Simulation summary

* gas-phase dissociative electron attachment e⁻ + Ga(CH2SiMe3)Cl2 → Ga(CH2SiMe3)Cl⁻ + Cl: PBE0-D3(BJ)//ωB97X-D3(BJ) (remark: not checked against measurements) 0 K thermochemical limit for the reaction 2.38 eV
* VOBr + Br⁻ channel of DEA to gaseous VOBr₂: r2SCAN-D4//ωB97X-D3(BJ) (remark: not checked against measurements) 0 K thermochemical limit for the reaction 0.56 eV
* gas-phase EI fragmentation pathway LuOCl + e⁻ → LuO + Cl⁺ + 2e⁻: B2GP-PLYP-D3(BJ)//ωB97X-D3(BJ) (remark: not checked against measurements) 0 K thermochemical limit for the reaction 17.24 eV
* the gas-phase dissociative electron attachment e⁻ + Si(NMe2)2(OMe) → Si(NMe2)2 + OCH3⁻: ωB97M-V//ωB97X-D3(BJ) (remark: not checked against measurements) 0 K thermochemical limit for the reaction 1.27 eV